DFT results

rev-vdW-DF2 run on Ir(211) with adsorbed SiF2 finished: d_min(Si–Ir), adsorbate Si to surface Ir = 2.37 Å, d_F–Si of the adsorbed species = 1.60 Å